When a Co substitutional on B in zirconium diboride [P6/mmm] is calculated with optB86b-vdW on r2SCAN geometries (remark: not checked against measurements; may not be converged with the cell's size), the Co impurity formation energy, referenced to bulk Co and bulk B is 2.82 eV. We ran r2SCAN with HSE06 band edges on Gd on Ta's site in B-Ta2O5 [C2/c] (remark: a further charge may be stable) and found that its highest stable charge state is 0.00 e and its lowest thermodynamically stable charge state is -2 e. We ran r2SCAN+rVV10 on the reaction Y* + ZrCl4(g) → [1 Zr in Y's place, with 1 Cl adsorbed]* + YCl3(g) at a top Y atom (originally bonded to 5 O) on pristine bixbyite Y$_{2}$O$_{3}$(111) surface (1.94 nm² slab cell) (remark: not checked against measurements) and found that its conversion reaction energy is -1.93 eV. We ran r2SCAN on an O atom (bonded to 1 Ga and 3 Zn; 3.56 Å from the defect) at interstitial H (charge +1; as a hydroxyl; nearest metals Ga at 2.4 Å, Zn at 2.4 Å, Ga at 2.6 Å, In at 2.9 Å and Ga at 3.1 Å) in amorphous phase of In-Ga-Zn-O with 1:3:6 cation stoichiometry (remark: such values missed their lab check; a learned potential made the glass) and found that its ¹⁷O quadrupole coupling constant (C_Q) is -2.15 MHz and its quadrupolar asymmetry parameter η$_{Q}$ is 0.79. We ran HSE06 on r2SCAN+rVV10 geometries on the 180° domain wall parallel to (11$\bar{2}$0) in Al$_{0.333}$Sc$_{0.333}$Ga$_{0.333}$N (wurtzite, P6_3mc) (armchair IDB, one random alloy configuration, 240 sites) (remark: not checked against measurements) and found that its domain wall formation energy per unit area is 202 mJ/m² and its mean energy barrier for one-step propagation of a planar domain wall is 198 mJ/m². We ran r2SCAN on B-for-Si substitution at the CSL interface of tetragonal MoSi$_{2}$(110) and WC-type TaN(0001) (Ta-terminated) (solute coverage 1 atom per 0.71 nm², 4:9 coincidence cell, 0.1° rotation, TaN strained 2.8% and 2.5%) (remark: not checked against measurements; an idealized interface, with no sites tried inside the TaN; the host has moments that may be an artifact; the conductor would break within itself first) and found that its surface segregation energy from a substitutional site in bulk MoSi$_{2}$ to the TaN fracture surface (negative if favorable) is -1.02 eV. We ran LAK on r2SCAN geometries on an O atom (bonded to 2 Ga and 2 Zn; 3.74 Å from the defect) at an O vacancy holding one H (charge +1; as H on metal; the missing O was bonded to 1 In, 1 Ga and 1 Zn; nearest metals Ga at 2.0 Å, In at 2.3 Å, Zn at 2.5 Å, Ga at 2.8 Å and Ga at 3.2 Å) in glassy InGaZnO$_{4}$ (remark: such values missed their lab check; a learned potential made the glass) and found that its ¹⁷O quadrupole coupling constant (C_Q) is -2.85 MHz. We ran r2SCAN+rVV10 on isolated Ga atom on free-standing monolayer h-BN with a tetravacancy (one N and its 3 neighbours removed) whose 6 rim sites are occupied by O (at its landing site) (remark: this method missed its lab check) and found that its perpendicular distance from the mid-plane of the sheet is 2.13 angstrom. When a Si atom (in C3H9Si; bonded to 3 C, and to Si of the surface) of the adsorbed product of the step SiMe3(NMe2) → SiMe3* + NMe2* on clean (100) surface of silicon with p(2×2) ordering of buckled dimers (at a coverage of 0.85/nm²) is calculated with HSE06 ΔSCF on r2SCAN+rVV10 geometries (remark: its lab check passed, but had no case like this; the product may have lower forms), the Si 2p3/2 core ionization energy (relative to the vacuum level of the surface with no adsorbate, calibrated using one experimental peak) is 104.94 eV and the XPS chemical shift of Si 2p3/2 from the substrate component is 0.65 eV. We ran r2SCAN molecular dynamics on the recoil ejection of Al from the surface of clean AlN(10$\bar{1}$0) surface (0.93 nm² slab at 0 K, Al launched at 13.92 eV along the outward normal from 0.21 Å below the top atom, 3 bonds to substrate N, single run) and found that its normal translational energy E$_{n}$ of Al at time 5.49 fs is 12.51 eV, its normal translational energy E$_{n}$ of Al at time 11.51 fs is 9.61 eV, its normal translational energy E$_{n}$ of Al at time 17.22 fs is 7.34 eV, its normal translational energy E$_{n}$ of Al at time 25.21 fs is 5.48 eV, its normal translational energy E$_{n}$ of Al at time 34.24 fs is 4.29 eV and its normal translational energy E$_{n}$ of Al at time 42.66 fs is 3.34 eV. When one nitrogen atom replacing a host atom in the outermost atomic plane of the stepped (211) face of rhodium (N shifts off the site during geometry optimization) is calculated with rev-vdW-DF2 (remark: metastable, as the impurity lies lower away from the site), the z(N) − z(top atoms of clean surface) is -0.55 angstrom, the off-site relaxation distance of nitrogen is 1.90 angstrom, the closest nitrogen–rhodium contact distance is 1.93 angstrom, the N Bader charge is -0.73 e and the maximum atomic displacement d$_{max}$ in the host is 0.13 angstrom. We ran HSE06 on an unsaturated bond on a Ge atom bonded to three other Ge atoms, close to the interface of GeO$_{2}$ on Ge(001) (located in Ge, interface 2 at a distance of 1.4 Å) (remark: one site in one model; shallow levels aren't counted) and found that its energetically favored charge state with E$_{F}$ at the VBM of germanium is 0.00 e and its stable charge state at the Ge CBM is -1 e. When the aqueous cleavage of the Al-N bond of [Al(OH)3-NH2]⁻ (a cluster model of AlN in an alkali) by water (hydrolysis in pure water, 3 additional explicit water molecules) is calculated with LC-ωPBE-D3(BJ)/SMD//B3LYP-D4 (remark: this method missed its lab check; includes the metal's uptake of water; the metal may hold too few waters), the ΔG of the reactant complex vs. separated reactants (25 °C) is -51.3 kJ mol⁻¹, the activation free energy ΔG‡ for breaking the Al-N bond at 25 °C (referenced to infinitely separated reactants) is -43.4 kJ mol⁻¹ and the product-complex free energy at 25 °C, referenced to the free reactants is -64.1 kJ mol⁻¹. We ran LAK ΔSCF on r2SCAN geometries on the O atom (of those within 4 Å) whose 1s level changes most at interstitial H (charge -1) in amorphous Ga-Zn mixed oxide with a molar Ga-to-Zn ratio of 1:1 (remark: not checked against measurements; a learned potential made the glass; some sites include a lasting rearrangement of the glass; most sites probably have a lower form) and found that its O 1s binding energy shift scatter (1σ, 8 sites) is 0.38 eV. We ran B2GP-PLYP-D3(BJ)//ωB97X-D3(BJ) on the loss of O⁻ from MoOF$_{2}$ on gas-phase electron attachment to leave neutral MoF$_{2}$ (remark: not checked against measurements) and found that its thermochemical threshold at 0 K is 5.56 eV. When bis(cyclopentadienyl)ruthenium adsorbed on bare Ru(0001) surface (in-plane cell area 1.01 nm²) is calculated with transition-state theory on r2SCAN+rVV10 (remark: crowded by its periodic images; the adsorbed molecule has a nearly broken bond), the Arrhenius E$_{des}$ for intact molecular desorption at 250 °C is 2.72 eV, the log10 of the frequency factor for molecular desorption in s⁻¹ at 250 °C is 16.7, the log10 k$_{des}$ (k$_{des}$ in s⁻¹) for desorption of the intact molecule at 150 °C is -15.7, the log10 k$_{des}$ (k$_{des}$ in s⁻¹) for desorption of the intact molecule at 250 °C is -9.5, the log10 k$_{des}$ (k$_{des}$ in s⁻¹) for desorption of the intact molecule at 350 °C is -5.3 and the log10 k$_{des}$ (k$_{des}$ in s⁻¹) for desorption of the intact molecule at 450 °C is -2.3. When LaRh [Cmcm] (r2SCAN-optimized geometry with lattice parameters a < c < b) is calculated with LAK, the specific Sharvin conductance, (001) plane is 0.293 ×10¹⁵ S/m², the specific Sharvin conductance, (100) plane is 0.253 ×10¹⁵ S/m², the specific Sharvin conductance, (010) plane is 0.190 ×10¹⁵ S/m², the specific Sharvin conductance, (110) plane is 0.249 ×10¹⁵ S/m², the specific Sharvin conductance, (101) plane is 0.274 ×10¹⁵ S/m² and the specific Sharvin conductance, (011) plane is 0.291 ×10¹⁵ S/m². When a single Ru adatom on Cu(100) with a quarter monolayer of I is calculated with PBEsol (remark: not checked against measurements; the added element's arrangement is assumed), the lowest-barrier direction's hop activation energy is 0.925 eV. We ran r2SCAN (VASP) on substitutional Ga on the Ge site at the I3 (T2) (0001) stacking fault in germanium [P6$_{3}$/mmc] (in the q = -1 charge state) (remark: not checked against measurements) and found that its E$_{seg}$ at the site nearest the fault plane, negative for binding is -0.008 eV and its minimum segregation energy among sites near the fault, negative if attractive is -0.010 eV. When an In atom (bonded to 5 O and 1 H; to 6 O without the defect; 2.24 Å from the defect) at an O vacancy holding two H (charge +2; as one H on metal and a hydroxyl; the missing O was bonded to 2 In and 2 Zn; nearest metals Zn at 1.9 Å, In at 2.2 Å, In at 2.2 Å, Zn at 2.6 Å and Zn at 3.5 Å) in amorphous phase of In-Ga-Zn-O with 2:1:1 cation stoichiometry is calculated with r2SCAN (remark: not checked against measurements; a learned potential made the glass; without the cell's charged background, about 0.2 eV higher per unit of positive charge; with the core hole its sign may differ), the In 1s BE shift (initial state only) vs. mean In BE of the defect-free film is 0.66 eV and the In 1s binding energy shift in the initial-state approximation, relative to the same atom without the defect is 0.59 eV. When Mg-doped wurtzite ZnO with Mg on 50% of cation sites ((0001) layer biaxially strained by -2%, one Zn$_{24}$Mg$_{24}$O$_{48}$ quasirandom cell, no configurational averaging) is calculated with r2SCAN+rVV10 (remark: not checked against measurements), the static dielectric constant perpendicular to c at fixed strain is 6.52 and the ε$_{∥}$(0) for E ∥ c at fixed strain is 7.25. We ran ωB97X-D3(BJ) on gaseous RhHCl2⁺ (quartet, rearranged, cation of: dichlorohydridorhodium) and found that its vibrational zero-point energy is 0.264 eV. When gaseous WH3⁺ (rearranged, cation of: tungsten trihydride) is calculated with ωB97M-V//ωB97X-D3(BJ) (remark: a ground state's spin is unsure), the spin multiplicity of the ground state is 5. We ran transition-state theory on rev-vdW-DF2//r2SCAN+rVV10 (no better than guessing on published processes) on the initial uptake of RuO4 after the inhibitor N,N-dimethylaniline (100 Pa; a layer with a one-molecule gap in each cell wherever it stays) on bare Ru(0001) versus methylated amorphous SiO$_{2}$ (a model of SiOCH), with 2.8 Si-CH$_{3}$ and 1.4 OH per nm² (precursor gas at 10 Pa) (remark: this method missed its lab check on sticking probabilities; first steps on ideal surfaces, not a film's selectivity; one patch of a glass that a learned potential made; the slab may have a lower form; this approach missed its lab check on selectivity; uptake on Ru(0001) may be too high; uptake on SiOCH may be too low) and found that its log10(R_Ru(0001)/R_SiOCH) for uptake at 150 °C is 13.8, its log10(R_Ru(0001)/R_SiOCH) for uptake at 250 °C is 11.9 and its log10(R_Ru(0001)/R_SiOCH) for uptake at 350 °C is 10.6.